Computed values

The reaction Hf-N-H* + TiCl4 → Hf-N-TiCl3* + HCl (next cycle's ligand exchange; following N-H* + HfCl4 → N-HfCl3* + HCl and then N-HfCl3* + NH3 → N-HfCl2(NH2)* + HCl and then N-HfCl2(NH2)* + NH3 → N-HfCl(NH2)2* + HCl and then N-HfCl(NH2)2* + NH3 → N-Hf(NH2)3* + HCl; the grafted Hf is bonded to one N and two NH2 of the surface) on β-Si₃N₄(0001) substrate with reactive-site densities of 6.0 NH₂/nm² and 6.0 NH/nm² (cell cross-section 1.50 nm² parallel to the surface) was studied in r2SCAN+rVV10 (remark: the saddle covers only a later part of the step; the saddle may be that of another motion), where its TS distance between the Ti and N atoms that become bonded equals 1.86 Å, its transition-state interatomic distance of the N–H bond broken in the reaction equals 2.39 Å, its transition-state interatomic distance of the Ti–Cl bond broken in the reaction equals 4.94 Å and its lower bound on the TS imaginary frequency equals 316 cm-1. A P-site vacancy in gallium phosphide (GaP) (spin magnetic moments of 0 and 1 μB in charge states +3 and +2, respectively) was studied in DD-r2SCAN (remark: one charge is never the lowest (negative U)), where its (2+/3+) level relative to the valence band maximum equals 0.24 eV and its (2+/3+) level's depth below the conduction band minimum equals 2.11 eV. the dissociation step SiH₃N(CH₃)₂(a) → N(CH₃)₂(a) + SiH₃(a) on the Si-terminated NbSi₂(101̄2) slab with extra Si preadsorbed at an areal density of 13.7 nm⁻² (1.53 nm² of surface per periodic cell) was studied in RPBE//rev-vdW-DF2 (remark: the layer has a lower arrangement that the search missed; the surface itself rearranges; it binds differently on the clean surface), where its ΔEa,app (covered − clean), with gas-phase reference states equals 0.80 eV. A Ga atom (bonded to 4 O at 1.83 to 1.87 Å) in amorphous oxide of Ga and Zn in the atomic ratio 1:5 (pristine, quenched model 5) was studied in HSE06 on r2SCAN geometries (remark: such values missed their lab check; a learned potential made the glass), where its ⁷¹Ga C_Q equals -9.9 MHz. An O atom (bonded to C) of intact adsorbed CO2 on amorphous Al₂O₃ with 7.2 F atoms/nm² (0.90 nm⁻² coverage) was studied in PBEsol ΔSCF on r2SCAN+rVV10 geometries (remark: not checked against measurements; one small patch, and a learned potential made the glass; the surface is metastable, as it has a lower form; less sure, as electrons probably drifted into a level that the hole pulls down), where its O 1s binding energy minus that of O bonded to C in gaseous CO₂ equals 0.81 eV. The reaction Y-O + H2 → Y-H + H-O of one molecule with one Y-O bond in amorphous Y2O3 (at one 2.29 Å bond picked as typical, with the attacked Y bonded to 6 O, and the leaving O to 4 Y at angles of 99°, 114° and 120° to the bond, before the molecule comes) was studied in r2SCAN+rVV10 (remark: a learned potential made the glass), where its q_Bader(attacked Y) equals 2.23 e and its net atomic charge of the leaving O from Bader analysis equals -1.46 e. Within rev-vdW-DF2, the band of the wag of NH2 bonded to two Hf (mixed with the twist of NH2 bonded to two Hf; one mode per cell) at the reacting site before the step N-H* + SiMe3(NMe2) → N-SiMe3* + HNMe2 on aminated monoclinic HfO₂(001) with surface densities of 3.8 bridging NH₂/nm² and 3.8 bridging OH/nm² (cell covering 1.1 square nanometres) (remark: not checked against measurements) is found to have an IR intensity per cell with the field normal to the surface of 1.2 km/mol. antipolar orthorhombic Pbca HfO₂ with cation fractions of 3.12% aluminum and 3.12% vanadium (σ = 0, single SQS configuration, Hf₃₀AlVO₆₄) was studied in r2SCAN+rVV10, where its effective number of nearest neighbors of Al equals 5.5, its mean bond distance of Al to its bonded neighbours equals 1.974 Å, its effective number of nearest neighbors of Hf equals 6.8, its mean bond distance of Hf to its bonded neighbours equals 2.130 Å, its effective number of nearest neighbors of V equals 5.3 and its mean bond distance of V to its bonded neighbours equals 1.918 Å. the gas-phase dissociation BCl2(hmds) → BCl(hmds) + Cl (hmds: bis(trimethylsilyl)amido) was studied in r2SCAN-D4//ωB97X-D3(BJ) (remark: not checked against measurements), where its energy required to break the bond at T = 0 K equals 4.79 eV. gas-phase ligand exchange between BBr₃ and SiCl₄ to form BBr₂Cl and SiBrCl₃ was studied in PW6B95-D3(BJ)//ωB97X-D3(BJ) (remark: not checked against measurements), where its enthalpy of the singlet transition state relative to the separated reactants at 298 K equals 126.1 kJ/mol. Within ωB97M-V//ωB97X-D3(BJ), the gas-phase ion-pair formation e⁻ + SiCl3(iPr-amd) → SiCl2(iPr-amd)⁺ + Cl⁻ + e⁻ (iPr-amd: N,N'-diisopropylacetamidinato) (remark: not checked against measurements) is found to have a reaction threshold energy from thermochemistry at 0 K of 5.49 eV. Within HSE06 on r2SCAN geometries, a Zn atom (bonded to 4 O; 1.83 Å from the defect) at an O vacancy (charge +2; the missing O was bonded to 1 In and 3 Zn; nearest metals Zn at 1.8 Å, Zn at 2.0 Å, Zn at 2.2 Å, In at 2.4 Å and Ga at 3.5 Å) in amorphous indium gallium zinc oxide with an atomic ratio of In:Ga:Zn = 1:1:4 (remark: such values missed their lab check; a learned potential made the glass) is found to have a QCC C_Q for Zn-67 of 18.4 MHz. Within harmonic transition-state theory on r2SCAN+rVV10//rev-vdW-DF2, the reaction SiH2I2* → SiHI2* + H* on Si-terminated tetragonal MoSi2(112) precovered with 6.5 Br per nm² (1.24 nm² cell) (remark: the same calculation in rev-vdW-DF2 missed its lab check on clean surfaces' barriers; the layer has a lower arrangement that the search missed; the surface itself rearranges; the layer rearranges into a higher form than its reference, and a lower one may exist) is found to have a log10 of the reactive sticking coefficient at 300 °C, neglecting site blocking by the layer of -12.8. Within rev-vdW-DF2, an ordered monolayer of the sulfonic acid C4H10O3S (R-SO3H → RSO3* + H*, R = butyl, H* on a surface anion) on bare tetragonal SrTiO3(001), SrO-ended (remark: not checked against measurements; a small difference, which magnifies errors) is found to have a reaction energy ΔEr per molecule inserted into the monolayer (from 2.20 to 3.30 molecules/nm², negative if downhill) of -2.9 eV and a reaction energy ΔEr per molecule inserted into the monolayer (from 3.30 to 4.95 molecules/nm², negative if downhill) of -1.8 eV. Pd at the In position in indium phosphide (InP) (spin magnetic moments of 2 and 3 μB in charge states +1 and 0, respectively) was studied in DFT-r2SCAN (remark: the same atoms are lower as another defect; the spin is unsure), where its configuration coordinate displacement ΔQ for the +1/0 transition equals 1.52 amu^½ Å and its maximum displacement of any atom between the q = +1 and q = 0 geometries equals 0.06 Å. Within PBEsol on HSE06 geometries, N on O's site next to N on O's site in Si2N2O (space group Cmc21) (charge +1, spin 1/2, about Cs symmetry, nucleus: Si with 1 O at 1.62 Å and 3 N at 1.72 to 1.75 Å, 5.59 Å from the atom with the most spin, mean of 2 alike) is found to have an atomic spin population (Voronoi partitioning) of 0.001 electrons. Within r2SCAN+rVV10, the reaction Si-H + NH3 → Si-NH2 + H2 of one molecule with one Si-H bond in SiN:H (Si-rich, amorphous, H content 13 at.%, model Si₅₂N₅₆H₁₆) (at one 1.49 Å bond picked for a low product, with the attacked Si bonded to 1 H, 2 N and 1 Si, and the leaving H to 1 Si, before the molecule comes) (remark: the glass is a bond-switching model) is found to have a q_Bader(attacked Si) of 2.19 e and a net atomic charge of the leaving H from Bader analysis of -0.65 e. Within r2SCAN on HSE06 geometries, the complex formed by Ca at the Al position and Sc at the Al position in aluminum nitride (AlN) (charge 0, spin 1/2, about C1 symmetry, nucleus: Ca with 4 N at 2.18 to 2.23 Å, part of the defect, 2.23 Å from the atom with the most spin) (remark: the isotropic part lacks core polarization) is found to have an isotropic ⁴³Ca hyperfine coupling a of -5.53 MHz and an anisotropic ⁴³Ca hyperfine constant b (A∥ = a + 2b) of -8.32 MHz. Within r2SCAN+rVV10, the etch step (*Si)2Si(OH)2 + H2O(g) + H2O(g) → (*Si)Si(OH)3 + *SiH + H2O(g) (H2O breaking the Si-Si back bond, with a second H2O as the proton's relay; once the site has reacted with 1 H2O) on H-terminated Si₀.₅Ge₀.₅(100)-(2×1) with one H per dimer atom (scission of the 2.36 Å bond at the Si center initially coordinated by O (1.64 Å), O (1.65 Å), Si (2.36 Å) and Si (2.36 Å), 1.22 nm² cell) (remark: its k-points omit Γ, so the gap may be too wide; one random arrangement of the alloy) is found to have a lowest unoccupied orbital energy ε_LUMO of the slab relative to E_vac (post-step, any volatile product removed) of -3.34 eV. hydrogen interstitial (H_i) in a-In-W-Zn-O with In:W:Zn = 3:1:2 (155-atom model no. 5) was studied in DFT-r2SCAN (remark: a learned potential made the glass; not checked against measurements), where its all-O-site mean energy relative to the global minimum found, q = +1 equals 0.85 eV and its SD of the energy over all O sites, q = +1 equals 0.37 eV. Within r2SCAN+rVV10, an isolated Y adatom on O-terminated TiN(111) (a full O monolayer in place of the next N layer) (remark: an idealized termination) is found to have a shortest distance to an O atom at the most stable adsorption site of 2.07 Å, a height h at the preferred adsorption site, above the top atom of the clean surface of 1.41 Å, a Bader charge q in the most favorable site of 2.08 e and a magnitude of the Hirshfeld atomic spin population N↑ − N↓ of the adatom at the minimum-energy site of 0.00 Bohr magnetons. The complex formed by Al at the Ga position and the Be interstitial in gallium nitride (GaN) (charge +2, Cs symmetry, local vibrational mode: the 9th highest of 10 found about its light atoms, in a phonon gap) was studied in DFT-r2SCAN (remark: its lab check passed, but had no case like this; further local modes may be missing), where its vibrational frequency in the harmonic approximation equals 359 cm-1. the gas-phase dissociative ionization e⁻ + CoCp(CO)(NMe3) → CoCp(CO) + NMe3⁺ + 2 e⁻ was studied in r2SCAN-D4//ωB97X-D3(BJ) (remark: not checked against measurements; a ground state's spin is unsure), where its reaction threshold energy from thermochemistry at 0 K equals 8.11 eV. Within r2SCAN+rVV10, the reaction O-Ni(C5H5)* + H2S → O-Ni(SH)* + CpH (co-reactant's ligand exchange; following O-H* + NiCp2 → O-Ni(C5H5)* + CpH; the grafted Ni is bonded to one O of the surface) on α-cristobalite SiO₂(101) with 4.9 Q3 silanols (single Si-OH) per nm² (cell cross-section 1.63 nm² parallel to the surface) is found to have a Bader partial charge of the reacting nickel atom at the transition state of 0.85 e, a Bader partial charge of the reacting sulfur atom at the transition state of -0.35 e and a Bader partial charge of the reacting hydrogen atom at the transition state of 0.02 e.